crystal; space group; case; functional; remark; result
aluminum nitride (AlN); P6_3mc; ordered alloy with oxygen at a site fraction x = 1/8 on the nitrogen sublattice, wz-Al8N7O, charge-neutral ordered cell, SG Cm; RPBE; may be of another magnetic state; "mean lattice constant a (of the host's cell) 3.152 Å; mean lattice constant c (of the host's cell) 5.122 Å"
Si; Fd-3m; Hf on Si's site at the perfect 60° dislocation, Burgers vector 1/2⟨110⟩, line along ⟨110⟩, glide plane (111), core structure: glide set, with a 5/7 ring and its core atoms paired along the line, one defect per 15.4 Å of line; HSE06 on r²SCAN geometries; the same calculation in r2SCAN missed its lab check; "binding energy to the dislocation (positive if they attract, Fermi level 0.23 eV above the valence band) 1.57 eV; binding energy to the dislocation (positive if they attract, Fermi level 0.73 eV above the valence band) 1.48 eV"
bare TiN(100) slab; -; one impact of a neutral 15 eV Ar atom, normal-incidence trajectory aimed 0.1 Å off the highest atom (N), 0.10 Å from N at the top and 0.10 Å from Ti at depth 2.2 Å below the top, slab at 0 K, depths from the highest host atom, positive downward; r²SCAN molecular dynamics; one trajectory, not a mean; "kinetic energy of the projectile (at 1.3 fs) 15.02 eV; kinetic energy of the projectile (at 8.9 fs) 14.87 eV; kinetic energy of the projectile (at 16.7 fs) 13.80 eV; kinetic energy of the projectile (at 25.2 fs) 8.53 eV; kinetic energy of the projectile (at 44.6 fs) 0.05 eV; kinetic energy of the projectile (at 47.2 fs) 0.24 eV"
adsorbate-free m-ZrO2(-111); -; top Zr atom (originally bonded to 6 O) carrying 3 CH3COO (the surface has 3 H on its O atoms), periodic surface cell, 1.33 nm² in area; r²SCAN+rVV10; a state may be metastable; outward displacement of the Zr atom 0.06 Å
planar-constrained layered-hexagonal AlN:As (As on 8.33% of anion sites); -; fully relaxed Al48N44As4 supercell; HSE06 on r²SCAN+rVV10 geometries; this method missed its lab check; computed band gap (counting any defect levels) 2.77 eV
hydroxylated monoclinic HfO2(-111) surface (2.3 terminal OH/nm², 2.3 bridging OH/nm²); -; "surface Hf atom (bonded to 6 O, and to O of the adsorbate; 1.9 Å below the adsorbate-free surface's top heavy atom; one of 2 alike) beside the adsorbed product of the step Cr(CO)6 → Cr(CO)5* + CO, surface coverage 0.76 nm⁻²"; HSE06 ΔSCF on r²SCAN+rVV10 geometries; "its lab check passed, but had no case like this; the product may have lower forms; less sure, as electrons probably drifted into a level that the hole pulls down; less sure for a transition metal in a compound"; core-level Hf 4f7/2 binding-energy shift (relative to the substrate's own line) 0.18 eV
NiSi2; Fm-3m; fluorite-type structure, in shear on (001) along [110], other stresses relaxed; r²SCAN; past the first instability in r2SCAN; "stiffness of the softest long-wavelength acoustic wave (at 31.5% shear strain) -0.7 GPa; stiffness of the softest long-wavelength acoustic wave (at 35% shear strain) -9.0 GPa; stiffness of the softest long-wavelength acoustic wave (at 38.5% shear strain) -17.3 GPa"
the reaction Cu(cod)* → Cu(cyclo[CCH2CH2CHCHCH2CH2CH])* + H* on Al/Cu-terminated θ-CuAl2(101); -; cod: 1,5-cyclooctadiene; harmonic transition-state theory on rev-vdW-DF2; this method missed its lab check on barriers; "log10 of the forward rate constant in s⁻¹ (200 °C) 2.3; log10 of the forward rate constant in s⁻¹ (300 °C) 4.1; log10 of the forward rate constant in s⁻¹ (400 °C) 5.4; log10 of the backward rate constant in s⁻¹ (300 °C, per site at unit coverages) 4.1"
(OH + H)/Ge(100)-(2×1) (one pair on each dimer, every OH on the same side of the row); -; etch step (*Ge)2(*GeH)Ge(OH) + HBr(g) → (*Ge)2GeBr(OH) + *GeH2 (HBr breaking the Ge-Ge dimer bond), at the Ge (initially O 1.80 Å, Ge 2.44/2.45/2.51 Å) where the 2.51 Å bond breaks, 1.28 nm² cell area; HSE06-D3(BJ)//r²SCAN+rVV10 with a ωB97M-V cluster correction; not checked against measurements; reaction energy (from the separated reactants to the product) -0.87 eV
OH-terminated amorphous SiO2 (4.1 OH nm⁻²); -; "band of the Si-O stretch of OH bonded to Si (mixed with the motion of the slab's own bonds; the 3rd highest in wavenumber of 3 such; one mode per cell) at the reacting site after the step O-H* + HfCl4 → O-HfCl3* + HCl, computational cell 1.5 nm² in area"; GGA-PBEsol; "not checked against measurements; one small patch, and a learned potential made the glass; the product may have lower forms"; infrared intensity (per cell, field normal to the surface) 2.0 km/mol
a-Si3N4 with 4.3 NH2/nm² and 4.3 NH/nm²; -; "etch step (*N)Si(OH)3 + H2O(g) + H2O(g) → *NH + H2O(g) + Si(OH)4(g) (H2O breaking the last Si-N back bond, with a second H2O as the proton's relay; once the site has reacted with 2 H2O), Si site, reactant r(Si-O) = 1.63, 1.64, 1.64 Å and r(Si-N) = 1.71 Å, rupture of the 1.71 Å bond, A_cell = 1.16 nm²"; transition-state theory on HSE06-D3(BJ)//r²SCAN+rVV10; "r2SCAN+rVV10 missed its lab check on barriers; its edge-sharing tetrahedra may be unusually reactive; one patch of a glass that a learned potential made; one site of one small amorphous model; the surface is metastable, as it has a lower form"; "log10 of the rate constant of crossing the barrier in s⁻¹ (from the adsorbed state, 25 °C) -18.3; log10 of the rate constant of crossing the barrier in s⁻¹ (from the adsorbed state, 250 °C) -5.7; log10 of the rate constant of crossing the barrier in s⁻¹ (from the adsorbed state, 600 °C) 0.9"
ZrF3* → ZrF2* + F* step on Al-terminated D0₂₃-ZrAl3(110); -; -; RPBE//rev-vdW-DF2; this method puts whole depositions too far uphill; reaction energy (each species adsorbed separately) -0.06 eV
ruthenium (Ru); P6_3/mmc; randomly distributed substitutional In on Ru sites, 3.1 for every 100 atomic sites of the perfect crystal; GGA-PBEsol; -; "density 12.6 g/cm³; volume change from the perfect crystal with as many sites (uncertain by 0.5 points or more) 1.3 %"
amorphous HfO2/amorphous InGaZnO4 heterostructure; -; "O atom (bonded to 1 Ga at 1.85 Å, 1 Zn at 1.96 Å and 1 In at 2.15 Å; 2.6 Å from the defect's centre; 5.2 Å into the amorphous InGaZnO4 from the interface) at an O vacancy (charge 0; 6.3 Å into the amorphous InGaZnO4 from the interface) in a stack"; r²SCAN ΔSCF on HSE06 geometries; "atoms' shifts narrowly missed their lab check; one small model of the interface; includes a wider rearrangement of the stack"; core-level O 1s binding-energy shift (relative to the mean line inside the amorphous InGaZnO4 without the defect) -0.32 eV
C on O's site with added H near the interface of amorphous HfO2 on amorphous In3GaZn2O8; -; 6.4 Å into the amorphous In3GaZn2O8 from interface 2; HSE; "one site in one model; shallow levels aren't counted; the passivant doesn't stay bonded at the defect; includes a wider rearrangement of the stack"; stable charge across the gap of amorphous In3GaZn2O8 7 e
gas-phase reaction GaCl2(Me-amd) → GaCl2 + Me-amd; -; Me-amd: N,N'-dimethylacetamidinato; a collision-limit estimate on ωB97M(2)//PBE0-D3(BJ); not checked against measurements; "log10 of an upper bound on the high-pressure rate constant in s⁻¹ (200 °C) -25.8; log10 of an upper bound on the high-pressure rate constant in s⁻¹ (300 °C) -17.7; log10 of an upper bound on the high-pressure rate constant in s⁻¹ (400 °C) -12.1"